Simulation summary

## Y2Sc2InN5 (yttrium scandium indium nitride) in C2/m, No. 12, (100) face, 9.5 Å film
r2SCAN results
remark: doubtful: it includes the strain energy of another functional's geometry
surface energy: 3.3 J/m2

## cubic Li3Sb, (110) face, 9.2 Å film
MACE-MPA-0 (machine-learned potential) results
surface energy: 0.6 J/m2

## ordered Ge0.5Si0.5O2 in P21212, No. 18, (010) face, 9.4 Å film
MS2 results
remark: doubtful: it includes the strain energy of another functional's geometry
surface energy: 1.4 J/m2

## Zn3SO2 in Cmc21, (110) surface, 5.2 Å film
PW91 results
remark: doubtful: it includes the strain energy of another functional's geometry
surface energy: 0.7 J/m2

## LaSn2 in Cmmm, (100) surface, 4.5 Å film
PET-OMAD-S (machine-learned potential) results
surface energy: 0.7 J/m2

## GaInAsP in P3m1, No. 156, (11-20) face, 8.3 Å film
LDA results
remark: doubtful: it includes the strain energy of another functional's geometry
surface energy: 0.7 J/m2

## TiWCr2C2 (titanium tungsten chromium carbide) in P4mm, No. 99, (110) face, 6.4 Å film
PBEsol results
remark: doubtful
surface energy: 2.3 J/m2

## Al2CTe in R3m, No. 160, (11-20) face, 7.2 Å film
r2SCAN results
remark: doubtful: it includes the strain energy of another functional's geometry
surface energy: 0.5 J/m2

## CuGaTe2 (copper gallium telluride) in R-3m, No. 166, (11-20) face, 6.0 Å film
PBEsol results
surface energy: 0.6 J/m2

## Ga3As2Sb in Imm2, (010) surface, 18.8 Å film
PBE results
surface energy: 0.6 J/m2

## Cd2ZnS3 (cadmium zinc sulfide) in P3m1, No. 156, (11-20) face, 8.1 Å film
MACE-MPA-0 (machine-learned potential) results
surface energy: 0.3 J/m2

## orthorhombic CeBaO3 in Pnma, No. 62, (001) face, 6.2 Å film
PBEsol results
surface energy: 0.9 J/m2

## FeCo2Pt3 intermetallic in P4/mmm, No. 123, (110) face, 3.8 Å film
EAM (force field) results
surface energy: 2.7 J/m2

## VMoC2 (vanadium molybdenum carbide) in R-3m, No. 166, (10-10) face, 4.3 Å film
PBEsol results
surface energy: 3.3 J/m2

## Ru, (10-10) face, 14.1 Å film
PBE+D2 results
remark: doubtful: it includes the strain energy of another functional's geometry
surface energy: 4.0 J/m2

## Ta2O5 (tantalum oxide) in Cmmm, No. 65, (010) face, 19.4 Å film
r2SCAN results
remark: doubtful: it includes the strain energy of another functional's geometry
surface energy: 0.8 J/m2

## LuScO3 in P3m1, (11-20) surface, 6.9 Å film
LDA results
surface energy: 1.8 J/m2

## B11 CuTi, (110) face, 8.8 Å film
PET-OMat-S (machine-learned potential) results
surface energy: 1.8 J/m2

## LiInTe2 (lithium indium telluride) in P3m1, No. 156, (11-20) face, 11.3 Å film
r2SCAN results
remark: doubtful: it includes the strain energy of another functional's geometry
surface energy: 0.2 J/m2

## CoIrGeSi in P21, No. 4, (100) face, 18.8 Å film
PBEsol results
remark: doubtful: it includes the strain energy of another functional's geometry
surface energy: 1.5 J/m2

## AlIn4P3Sb2 in R3m, No. 160, (11-20) face, 6.4 Å film
PET-MAD-S 1.6+D3(BJ) (machine-learned potential) results
surface energy: 0.7 J/m2

## LaPd2Si2 (lanthanum palladium silicide) in I4/mmm, No. 139, (100) face, 4.3 Å film
PET-MAD-S 1.6 (machine-learned potential) results
surface energy: 1.4 J/m2

## Co2C (cobalt carbide) in Pnnm, No. 58, (100) face, 8.6 Å film
PET-OMat-S (machine-learned potential) results
surface energy: 2.3 J/m2

## FeCo3 intermetallic in P2/m, No. 10, (001) face, 8.1 Å film
PBEsol results
surface energy: 2.5 J/m2

## FeCoNi2 intermetallic in Pmmm, No. 47, (110) face, 6.0 Å film
MACE-MPA-0 (machine-learned potential) results
surface energy: 2.1 J/m2

## InAlSe3 (indium aluminum selenide) in R32, No. 155, (10-10) face, 3.9 Å film
PET-OMat-S+D3(BJ) (machine-learned potential) results
surface energy: 0.2 J/m2

## tetragonal WSi2 in I4/mmm, (110) surface, 13.6 Å film
PBEsol results
surface energy: 2.6 J/m2

## WAs2 (tungsten arsenide) in C2/m, No. 12, (100) face, 4.0 Å film
r2SCAN results
remark: doubtful: it includes the strain energy of another functional's geometry
surface energy: 1.3 J/m2

## TaB (tantalum boride) in Fm-3m, No. 225, (001) face, 9.2 Å film
PET-OMat-S (machine-learned potential) results
surface energy: 2.1 J/m2

## Fe in Fm-3m, No. 225, (110) face, 9.6 Å film
MEAM (force field) results
surface energy: 2.4 J/m2
lab value: Fe (α (bcc), Im-3m): mean surface energy 2.2 J/m²

## GaInSbAs in R3m, No. 160, (11-20) face, 4.4 Å film
PBE results
surface energy: 0.3 J/m2

## corundum-type In2O3 in R-3c, No. 167, (0001) face, 7.3 Å film
PBEsol results
surface energy: 1.1 J/m2